Calculated properties

When KIrS2 in P-3m1 is calculated with PBEsol (remark: without LO-TO splitting), the top zone-centre optical mode is 344 cm⁻¹.